Calculated properties

Ag6Sn5 in C2/c, neutral V(Sn) center (site 3 of 3), simulation box of 44 atoms; r2SCAN+D3(BJ)-ATM; density of states within about 0.4 eV of the Fermi level: 0.352 states/eV per atom
Fe5Pt4Ni4 in P-1; optB88-vdW; density of states within about 0.4 eV of the Fermi level: 1.047 states/eV per atom; spin polarisation near the Fermi level: -43.66 %; largest spin moment on one atom: 2.772 μB
A15 Nb3Ge in Pm-3n, Na substituting for Nb, 1 in 24; SCAN+rVV10; density of states within about 0.4 eV of the Fermi level: 0.871 states/eV per atom
fluorite PuO2, Cl(O) center, 1/16 substitution; r2SCAN-L (remark: doubtful); density of states within about 0.4 eV of the Fermi level: 0.852 states/eV per atom; spin polarisation near the Fermi level: 100 %
YPd6Zn5 in Cmmm; SOGGA; density of states within about 0.4 eV of the Fermi level: 0.302 states/eV per atom
HfTi2C3 in I4/mmm; r2SCAN+D3(BJ)+SOC; density of states within about 0.4 eV of the Fermi level: 0.132 states/eV per atom
Sn2Si9C in P3m1, neutral Si(i) center, simulation box of 36 atoms; DFT (r2SCAN); density of states within about 0.4 eV of the Fermi level: 0.102 states/eV per atom
Fe2Pt3Ni3 in Pmmm, neutral Pt-on-Fe antisite, 32-atom cell; SOGGA; density of states within about 0.4 eV of the Fermi level: 0.988 states/eV per atom; spin polarisation near the Fermi level: -41.90 %; net spin moment of the cell: 34.6 μB; largest spin moment on one atom: 3.105 μB
4H-Ag in P63/mmc; hybrid DFT (HSE06); density of states within about 0.4 eV of the Fermi level: 0.225 states/eV per atom
Hf6NO in P-31c, S(N) center, 1/4 substitution; hybrid DFT (HSE06); density of states within about 0.4 eV of the Fermi level: 0.391 states/eV per atom
SiC in Cm; DFT-LDA; density of states within about 0.4 eV of the Fermi level: 0.077 states/eV per atom
MgCu2In in P63/mmc; optB88-vdW; density of states within about 0.4 eV of the Fermi level: 0.285 states/eV per atom
Sr2CuO2Cl2 in I4/mmm, neutral V(O) center, simulation box of 35 atoms; hybrid DFT (HSE06); density of states within about 0.4 eV of the Fermi level: 0.071 states/eV per atom
W2As3 in C2/m, Co(W) center (6-fold site), 1/12 substitution; DFT (PBEsol); density of states within about 0.4 eV of the Fermi level: 0.416 states/eV per atom
Ti2RhC in R-3m; HSE12s; density of states within about 0.4 eV of the Fermi level: 0.481 states/eV per atom
Fe15Pd in Pm-3m, neutral V(Fe) center (site 1 of 4), simulation box of 32 atoms; LDA (VWN); density of states within about 0.4 eV of the Fermi level: 1.086 states/eV per atom; spin polarisation near the Fermi level: -0.88 %; net spin moment of the cell: 71.1 μB; largest spin moment on one atom: 2.582 μB
SrHfIr2Al in I-4m2; DFT (PBEsol); density of states within about 0.4 eV of the Fermi level: 0.501 states/eV per atom
Y3Co2Sn3 in P-1, Pb(Sn) center (3-fold site), 1/12 substitution; DFT (r2SCAN); density of states within about 0.4 eV of the Fermi level: 0.613 states/eV per atom
SrZn2Al6 in P4/mmm, neutral V(Sr) center, simulation box of 36 atoms; hybrid DFT (HSE06); density of states within about 0.4 eV of the Fermi level: 0.357 states/eV per atom
Au5Sn in R32, vanadium incorporated on the Sn sublattice, 1/4 substitution; hybrid DFT (HSE06); density of states within about 0.4 eV of the Fermi level: 0.256 states/eV per atom; spin polarisation near the Fermi level: 3.64 %; net spin moment of the cell: 2.608 μB; largest spin moment on one atom: 2.475 μB
RbAmCO5 in P63/mmc, neutral V(O) center (4-fold site), simulation box of 48 atoms; DFT (r2SCAN) (remark: doubtful); density of states within about 0.4 eV of the Fermi level: 0.359 states/eV per atom; spin polarisation near the Fermi level: 100 %
Rh4Cu2B3 in Amm2; DFT (PBEsol); density of states within about 0.4 eV of the Fermi level: 0.318 states/eV per atom
TiTaCoRuAl4 in Pmm2; vdW-DF; density of states within about 0.4 eV of the Fermi level: 0.667 states/eV per atom
Sc6S5 in C2/m, neutral S interstitial, 33-atom cell; DFT (PBEsol); density of states within about 0.4 eV of the Fermi level: 0.501 states/eV per atom
La5CSe4 in I4, neutral La interstitial, 40-atom cell; optPBE-vdW; density of states within about 0.4 eV of the Fermi level: 0.514 states/eV per atom
TaNb2MoS8 in Pmm2, neutral Mo(Nb) center (site 2 of 2), simulation box of 24 atoms; r2SCAN+D3(BJ); density of states within about 0.4 eV of the Fermi level: 0.511 states/eV per atom
YbCuSb in P63/mmc, Ag(Cu) center, 1/8 substitution; BEEF-vdW (remark: doubtful); density of states within about 0.4 eV of the Fermi level: 0.087 states/eV per atom
Ba2MgAl7 in P-4m2, Pb(Mg) center, 1/4 substitution; SG4; density of states within about 0.4 eV of the Fermi level: 0.302 states/eV per atom
PdNiGe in P4/nmm, Sb(Pd) center, 1/8 substitution; hybrid DFT (HSE06); density of states within about 0.4 eV of the Fermi level: 0.282 states/eV per atom
ZrRhPdAu in Pmmm, Zn(Pd) center, 1/8 substitution; DFT (PBEsol); density of states within about 0.4 eV of the Fermi level: 0.567 states/eV per atom
PuOsB4 in Cmmm; HISS (remark: not the ground state); density of states within about 0.4 eV of the Fermi level: 0.084 states/eV per atom; spin polarisation near the Fermi level: 6.29 %; largest spin moment on one atom: 4.475 μB
HfTaNb in P3m1, neutral Nb(Ta) center, simulation box of 27 atoms; DFT (r2SCAN); density of states within about 0.4 eV of the Fermi level: 1.222 states/eV per atom